{"compound": "Tc2P3", "space_group": "C2/m", "system": "(100) surface, 15.3 Å film", "method": "vdW-DF2", "work function [eV]": 5.41}
{"compound": "orthorhombic CaZrO3", "space_group": "Pnma", "system": "Hf substituting for Ca, 1 in 8", "method": "AM05", "remark": "doubtful: it includes the strain energy of another functional's geometry", "ΔE_sub [eV]": 3.08}
{"compound": "Al1 Hf1 Pt1", "space_group": "P-62c, hexagonal", "system": "Zr_{Hf}, 1 in every 12 substituted", "method": "r2SCAN meta-GGA", "ΔE_sub [eV]": -0.08}
{"compound": "K1 Pt1 Rb1 Te2", "space_group": "Imm2, orthorhombic", "method": "r2SCAN meta-GGA", "compression modulus [GPa]": 25}
{"compound": "(001) La1 Sn1 Zr2 surface", "space_group": "Cmcm, orthorhombic", "system": "8.8 Å thick", "method": "DFT-LDA", "remark": "doubtful: it includes the strain energy of another functional's geometry", "E_surf [J m⁻²]": 1.48}
{"compound": "germanium telluride", "space_group": "P3m1, trigonal", "system": "nanosheet, layer number N = 1", "experiment": "GeTe (R3m): electron affinity = 4.2 eV (2e+20 carriers per cm³, from Al-Al2O3-GeTe junction, tunnelling)", "method": "MS0", "E_vac − E_CBM [eV]": 3.52}
{"compound": "Al2 La1 Pd5", "space_group": "I4/mmm, tetragonal", "method": "PET-MAD-S 1.6 (machine-learned potential)", "remark": "without LO-TO splitting", "highest Γ-point phonon frequency [cm-1]": 321}
{"compound": "HfSiO4", "space_group": "I41/amd", "system": "Pd substituting for Si, 1 in 8", "method": "HSE06 hybrid DFT", "lattice parameter a [angstrom]": 6.596, "unit cell dimension c [angstrom]": 6.063, "mean dopant–neighbour distance over the 4 closest atoms [angstrom]": 1.857, "volume change per atom [%]": 1.884}
{"compound": "Ca1 I6 Sr2", "space_group": "C2/m, monoclinic", "system": "nanosheet, layer number N = 1", "method": "vdW-DF2", "calculated direct band gap [eV]": 4.202}
{"compound": "SrZnO2", "space_group": "R-3m", "system": "(11-20) surface, 7.6 Å film", "method": "r2SCAN meta-GGA", "E_vac − E_CBM [eV]": 2.13}
{"compound": "alpha-copper indium diselenide", "system": "Ta_{In}, 1 in every 8 substituted", "method": "r2SCAN meta-GGA", "calculated energy gap between occupied and unoccupied states [eV]": 0.000}
{"compound": "(110) Ga1 Hf1 Sc2 surface", "space_group": "P4/mmm, tetragonal", "system": "9.0 Å thick", "method": "DFT (PBEsol)", "work function [eV]": 3.73}
{"compound": "(110) Au1 Ca2 Sr1 surface", "space_group": "P4mm, tetragonal", "system": "8.0 Å thick", "method": "DFT (PBEsol)", "E_surf [J m⁻²]": 0.54}
{"compound": "Co1 Pd3 Se6", "space_group": "R-3, rhombohedral", "method": "DFT (PBEsol)", "electronic density of states near the Fermi level (within about 0.4 eV) [states/eV per atom]": 0.551, "GH [GPa]": 27.15, "polycrystalline Young's modulus (Hill) [GPa]": 72.10, "elastic stiffness constant C11 [GPa]": 130.6, "elastic stiffness constant C12 [GPa]": 67.39, "elastic stiffness constant C13 [GPa]": 46.66}
{"compound": "Ba1 Lu4 O9 Sr2", "space_group": "R3, rhombohedral", "method": "MACE-MPA-0 (machine-learned potential)", "elastic stiffness constant C44 [GPa]": 46.23, "max. Γ phonon freq. (computed cell) [cm-1]": 670.0, "formation energy referenced to the R3 phases of Ba3Lu4O9 and Sr3Lu4O9 [meV atom⁻¹]": -12.09, "Poisson's ratio (Hill)": 0.282, "aggregate compressional wave velocity VP [km s⁻¹]": 5.057, "speed of sound (shear waves, polycrystal) [km s⁻¹]": 2.788}
{"compound": "Al5 Ba5 P1", "space_group": "P-6m2, hexagonal", "method": "HISS", "electronic density of states near the Fermi level (within about 0.4 eV) [states/eV per atom]": 0.274}
{"compound": "W2VReTe8", "space_group": "Imm2", "method": "r2SCAN+rVV10", "CBM effective mass [m_0]": 1.04}
{"compound": "Ti2Al3", "system": "(100) film, about 8 Å thick ({110} on the underlying cubic axes), with Ge for the outermost Al", "method": "DFT (PBEsol)", "electronic density of states near the Fermi level (within about 0.2 eV) [states/eV per atom]": 0.804}
{"compound": "As14 Au2 Te19", "space_group": "P1, triclinic", "system": "two solute atoms near each other", "method": "MS1", "remark": "doubtful: it includes the strain energy of another functional's geometry", "defect pairing energy (negative when pairing is favourable) [eV]": -0.810}
{"compound": "Mn1 Pd9 Ti2", "space_group": "P4/mmm, tetragonal", "system": "Re_{Mn}, 1 in every 4 substituted", "method": "DFT (PBEsol)", "electronic density of states near the Fermi level (within about 0.4 eV) [states/eV per atom]": 0.448, "spin polarization P close to the Fermi level [%]": 11.92, "total spin moment ms of the cell [μB]": 13.98, "largest on-site spin moment [μB]": 4.118}
{"compound": "(100) Ir1 Ta1 surface", "space_group": "Pmma, orthorhombic", "system": "6.9 Å thick", "method": "SevenNet-0 (machine-learned potential)", "E_surf [J m⁻²]": 1.76}
{"compound": "(100) Ir1 Si2 Y2 surface", "space_group": "P4/mbm, tetragonal", "system": "6.4 Å thick", "method": "DFT (PBEsol)", "E_surf [J m⁻²]": 1.69}
{"compound": "Al3 Co4 Sc1", "space_group": "P4/mmm, tetragonal", "system": "v_{Al}^{0} (site 3 of 3), periodic cell with 32 atoms", "method": "MS1", "electronic density of states near the Fermi level (within about 0.4 eV) [states/eV per atom]": 0.271}
{"compound": "In1 Pd3 Ti2", "space_group": "P-3m1, trigonal", "system": "Ni_{Pd} (next to 1 In, 6 Pd and 7 Ti), 1 in every 18 substituted", "method": "DFT (PBEsol)", "electronic density of states near the Fermi level (within about 0.4 eV) [states/eV per atom]": 0.931}
{"compound": "(110) Ag1 Ga1 Mg1 Pt1 surface", "space_group": "F-43m, cubic", "system": "6.7 Å thick", "method": "HISS", "calculated band gap Eg [eV]": 0.00}
{"compound": "ZnSnPSb", "space_group": "Cc", "system": "(010) surface, 4.2 Å film", "method": "DFT (PBEsol)", "E_surf [J m⁻²]": 0.53}
{"compound": "Ga5 N4 P1", "space_group": "R3m, rhombohedral", "system": "Ga_{i}^{0}, pure-element reservoirs, 30-atom supercell", "method": "r2SCAN meta-GGA", "E_form [eV]": 4.62}
{"compound": "ScIn2AlN4", "space_group": "R3m", "method": "sX-LDA", "calculated band gap Eg [eV]": 2.42}
{"compound": "1T'-WTe2", "space_group": "P21/m", "system": "sheet, 3 layers", "method": "rVV10", "energy of cleavage [J m⁻²]": 0.46}
{"compound": "spinel cadmium indium selenide", "system": "In_{Cd}^{0}, periodic cell with 28 atoms", "method": "DFT (PBEsol)", "electronic density of states near the Fermi level (within about 0.4 eV) [states/eV per atom]": 0.143}
{"compound": "(110) Au1 Ni1 Pd2 surface", "space_group": "P4/mmm, tetragonal", "system": "7.9 Å thick", "method": "HSE12", "remark": "doubtful: it includes the strain energy of another functional's geometry", "E_surf [J m⁻²]": 1.05}
{"compound": "RbKBrI", "space_group": "P4/mmm", "system": "(110) surface, 6.9 Å film", "method": "DFT (PBEsol)", "VBM depth below vacuum [eV]": 5.81}